Simulation summary

Within HSE06, N on Ge's site next to N on Ge's site in diamond-cubic Ge [Fd-3m] (at the measured lattice, charge 0, D3d symmetry, local vibrational mode: the 3rd highest of 3) (remark: the cell may be too small) is found to have a harmonic wavenumber (64-site cell, one k-point) of 322 cm-1.

Within rev-vdW-DF2, the band of the C-C stretch of CH bonded to two C (mixed with the bend of CH bonded to two C; the highest in wavenumber of 3 such; 2 modes per cell) at the reacting site after the step O-H* + SiPh(OMe)3 → O-SiPh(OMe)2* + MeOH on hydroxylated (0001) surface of α-Al2O3 at a bridging OH coverage of 15.3 nm⁻² (1.4 nm² cell) (remark: such values missed their lab check in r2SCAN+rVV10; the product may have lower forms) is found to have a harmonic wavenumber (intensity-weighted mean) of 1579 cm-1.

Within rev-vdW-DF2, the band of the C-C stretch of CH bonded to two C and Mo (mixed with the bend of CH bonded to two C and two Mo; the 3rd highest in wavenumber of 3 such; one mode per cell) at the reacting site after the step C5H5* → C5H4* + H* (earlier: Cp is adsorbed alone) on clean Mo(110) surface (1.1 nm² cell) (remark: such values missed their lab check in r2SCAN+rVV10; the product may have lower forms) is found to have a harmonic wavenumber of 1066 cm-1.

Within rev-vdW-DF2, the band of the symmetric Ga-O stretch of OH bonded to Ga (mixed with the Ga-O stretch of O bonded to Ga and Si; one mode per cell) at the reacting site before the step Ga-O-H* + HfCl4 → Ga-O-HfCl3* + HCl (earlier: GaMe3 binds at O-H and loses Me as CH4, then H2O replaces the grafted group's Me with OH, releasing CH4 (twice)) on α-cristobalite SiO2(101) with a single-silanol density of 4.9 nm⁻² (1.6 nm² cell) (remark: such values missed their lab check in r2SCAN+rVV10; less sure, as it couples to atoms that were held) is found to have a harmonic wavenumber of 570 cm-1.

Al on Ga's site next to interstitial N in wurtzite GaN [P63mc] (charge +1, Cs symmetry, local vibrational mode: the 2nd highest of 6, mainly a stretch of N-Al) was studied in PBEsol at r2SCAN's lattice (remark: may lie within the host's longitudinal optical band), where its harmonic wavenumber equals 747 cm-1.

Within GGA-PBEsol, the band of the antisymmetric deformation of CH3 bonded to Si (2 modes per cell) at the reacting site after the step SiH3CH3(g) → SiH2CH3* + H* (at the two atoms of one dimer (bare Si and bare Si)) on clean Si0.5Ge0.5(001) (2 × 1) (2.5 nm² cell) (remark: the product may have lower forms) is found to have a harmonic wavenumber (intensity-weighted mean) of 1375 cm-1.

A defect pair of silicon on the germanium site and the hydrogen interstitial in rutile GeO2 (charge +1, Cs symmetry, local vibrational mode: the 2nd highest of 4, a bend or wag of H across its bond to O) was studied in r²SCAN, where its harmonic wavenumber equals 1255 cm-1 and its harmonic wavenumber (D in place of the defect's H) equals 920 cm-1.

The band of the bend of OH bonded to Si (mixed with the antisymmetric Si-N stretch of NH bonded to two Si; Si-O stretch of OH bonded to Si; 9 modes per cell) on β-Si3N4(0001) with surface densities of 6.0 nm⁻² for OH and 6.0 nm⁻² for NH (1.5 nm² cell) was studied in r2SCAN+rVV10 (remark: such values missed their lab check in r2SCAN+rVV10), where its harmonic wavenumber (intensity-weighted mean) equals 996 cm-1.

The band of the symmetric Si-C stretch of CH3 bonded to Si (one mode per cell) at the reacting site before the step SiMe3* → SiMe2* + Me* (earlier: SiMe3(NMe2) dissociates at its bond to NMe2) on clean Al(111) surface (1.1 nm² cell) was studied in r2SCAN+rVV10 (remark: such values missed their lab check in r2SCAN+rVV10), where its harmonic wavenumber equals 616 cm-1 and its harmonic wavenumber with D in place of H equals 554 cm-1.

Within GGA-PBEsol, the band of the bend of SH bonded to Hf and Zn (the 2nd highest in wavenumber of 4 such; one mode per cell) at the reacting site after the step S-H* + HfCl4 → S-HfCl3* + HCl on sphalerite-type ZnS(110) with a 2:1 mix of molecular and dissociated (SH + H) H2S, totaling one molecule per surface Zn (1.2 nm² cell) (remark: the product may have lower forms) is found to have a harmonic wavenumber of 586 cm-1.

Within r2SCAN+rVV10, the band of the rock of CH3 bonded to C (2 modes per cell) at the reacting site before the step Et* → CH2=CH2* + H* (earlier: Et is adsorbed alone) on clean Ru(0001) surface (1.0 nm² cell) (remark: such values missed their lab check in r2SCAN+rVV10) is found to have a harmonic wavenumber (intensity-weighted mean) of 994 cm-1 and a harmonic wavenumber with D in place of H of 747 cm-1.

A defect pair of a missing scandium atom and the hydrogen interstitial in bixbyite Sc2O3 (charge 0, C1 symmetry, local vibrational mode: the highest of 4, mainly a stretch of O-H) was studied in PBEsol at r2SCAN's lattice (remark: rough, as the stretch pulls hard on its neighbours), where its harmonic wavenumber equals 3223 cm-1.

Within RPBE at r2SCAN's lattice, S on P's site next to interstitial H in zinc-blende InP [F-43m] (charge 0, C3v symmetry, local vibrational mode: the 3rd highest of 4 found about its light atoms, 2-fold degenerate, in a phonon gap) (remark: its lab check passed, but had no case like this; the structure may be metastable in r2SCAN) is found to have a harmonic wavenumber (64-site cell, one k-point) of 243 cm-1.

The band of the Si-O stretch of OH bonded to Si (4 modes per cell) at the reacting site after the step O-H* + SiMe3(NMe2) → O-SiMe3* + HNMe2 on Si(111), with one OH on each top Si atom (1.2 nm² cell) was studied in r2SCAN+rVV10 (remark: an idealized termination; the product may have lower forms), where its harmonic wavenumber (intensity-weighted mean) equals 816 cm-1 and its harmonic wavenumber with D in place of H equals 822 cm-1.

A defect pair of nitrogen on the arsenic site and the hydrogen interstitial in As1 Ga1 (charge 0, C3v symmetry, local vibrational mode: the 3rd highest of 4, 2-fold degenerate) was studied in r²SCAN, where its harmonic wavenumber equals 453 cm-1, its harmonic wavenumber (64-site cell, one k-point) equals 457 cm-1, its harmonic wavenumber (D in place of the defect's H) equals 441 cm-1 and its harmonic wavenumber (¹⁵N in place of ¹⁴N at the defect's N) equals 439 cm-1.

P on Si's site next to Sc on Si's site in 4H-SiC [P63mc] (4H polytype, charge 0, C1 symmetry, local vibrational mode: the only one, mostly of atoms other than the defect's P, in a phonon gap) was studied in r²SCAN (remark: its lab check passed, but had no case like this), where its harmonic wavenumber equals 689 cm-1 and its harmonic wavenumber (¹³C in place of ¹²C at a C 1.74 Å from the defect's P) equals 673 cm-1.

The band of the umbrella of CH3 bonded to Al (one mode per cell) at the reacting site after the step AlMe2* → AlMe* + Me* (earlier: AlMe3 monomer dissociates at its bond to Me) on uncovered amorphous InGaZnO4 (1.2 nm² cell) was studied in rev-vdW-DF2 (remark: such values missed their lab check in r2SCAN+rVV10; one small patch, and a learned potential made the glass; the product may have lower forms), where its harmonic wavenumber equals 1175 cm-1.

Carbon on the lanthanum site in hexagonal La2O3 [P-3m1] (charge +1, at a 4-fold site of O, 4-fold site of O and a 4-fold site of O, C1 symmetry, local vibrational mode: the 2nd highest of 6) was studied in RPBE at r2SCAN's lattice (remark: its lab check passed, but had no case like this; the structure may be metastable in r2SCAN), where its harmonic wavenumber equals 1285 cm-1.

A defect pair of nitrogen on the oxygen site and nitrogen on the oxygen site in rhombohedral perovskite LaAlO3 (charge 0, C1 symmetry, local vibrational mode: the only one found about its light atoms) was studied in RPBE at r2SCAN's lattice (remark: its lab check passed, but had no case like this), where its harmonic wavenumber equals 810 cm-1.

Within GGA-PBEsol, the band of the antisymmetric Ti-O stretch of O bonded to three Ti (16 modes per cell) on TiN(111), with a full layer of O in the places of the next N, and H on one O in three (0.9 nm² cell) (remark: such values missed their lab check in r2SCAN+rVV10; an idealized termination) is found to have a harmonic wavenumber (intensity-weighted mean) of 406 cm-1.

Within r2SCAN+rVV10, the band of the antisymmetric N-C stretch of CH3 bonded to N (3 modes per cell) at the reacting site after the step O-H* + Hf(NMe2)4 → O-Hf(NMe2)3* + HNMe2 on AlN(10-10) with all Al on-top sites singly occupied by OH and all N on-top sites by H (0.9 nm² cell) (remark: noisy force constants; the product may have lower forms) is found to have a harmonic wavenumber (intensity-weighted mean) of 1171 cm-1 and a harmonic wavenumber with D in place of H of 1167 cm-1.

Within RPBE at r2SCAN's lattice, a defect pair of carbon on the oxygen site and germanium on the zirconium site in monoclinic ZrO2 (charge +2, at a 3-fold site of O, C1 symmetry, local vibrational mode: the highest of 2, mainly a stretch of O-C) (remark: its lab check passed, but had no case like this) is found to have a harmonic wavenumber of 1403 cm-1.

Within r²SCAN, a defect pair of silicon on the aluminum site and silicon on the aluminum site in Al1 As1 (charge 0, Cs symmetry, local vibrational mode: the 2nd highest of 6 found about its light atoms, in a phonon gap) (remark: its lab check passed, but had no case like this; the defect has a further local mode, which wasn't calculated) is found to have a harmonic wavenumber of 320 cm-1, a harmonic wavenumber (64-site cell, one k-point) of 320 cm-1 and a harmonic wavenumber (³⁰Si in place of ²⁸Si at both of the defect's Si) of 318 cm-1.

Be on B's site next to interstitial H in BN [F-43m] (charge 0, Cs symmetry, local vibrational mode: the highest of 2, mainly a stretch of N-H) was studied in r²SCAN (remark: rough, as the stretch pulls hard on its neighbours), where its harmonic wavenumber equals 3304 cm-1, its harmonic wavenumber (D in place of the defect's H) equals 2414 cm-1 and its harmonic wavenumber (¹⁵N in place of ¹⁴N at an N 1.02 Å from the defect's H) equals 3297 cm-1.

Within GGA-PBEsol, the band of the C-H stretch of CH bonded to two C and Pt (2 modes per cell) at the reacting site after the step Pt(MeCp)Me3 → Pt(MeCp)Me2* + Me* on clean Ir(111) surface (1.0 nm² cell) (remark: such values missed their lab check in r2SCAN+rVV10; other bonds also changed, which the equation doesn't show; the product may have lower forms) is found to have a harmonic wavenumber (intensity-weighted mean) of 3103 cm-1.

A defect pair of copper on the zinc site and nitrogen on the oxygen site in O1 Zn1 (charge -1, C3v symmetry, local vibrational mode: the highest of 2, 2-fold degenerate) was studied in r²SCAN (remark: its lab check passed, but had no case like this; may lie within the host's longitudinal optical band), where its harmonic wavenumber equals 617 cm-1 and its harmonic wavenumber (¹⁵N in place of ¹⁴N at the defect's N) equals 601 cm-1.

Within r2SCAN+rVV10, the band of the umbrella of CH3 bonded to C (mixed with the antisymmetric deformation of CH3 bonded to C; one mode per cell) at the reacting site before the step Et* + H* → C2H6 (earlier: C2H6 dissociates at a bond to H) on clean Rh(111) surface (1.0 nm² cell) (remark: such values missed their lab check in r2SCAN+rVV10) is found to have a harmonic wavenumber of 1399 cm-1.

Within GGA-PBEsol, a defect pair of carbon on the sulfur site and tungsten on the molybdenum site in molybdenite (MoS2) [P63/mmc] (2H polytype, at the measured lattice, charge -1, Cs symmetry, local vibrational mode: the 3rd highest of 3) is found to have a harmonic wavenumber of 583 cm-1.